Compound; Symmetry; System; Method; Remark; Result
PbSnO2; P4/nmm; sheet, 4 layers; PBE+D3(BJ); doubtful; height difference Δz between the highest and lowest atoms 17.30 angstrom
1T-vanadium disulfide; #164; 2D form, layer number N = 1; LDA (VWN); -; D(E) averaged from about 0.2 eV below to about 0.2 eV above E_F 0.792 states/eV per atom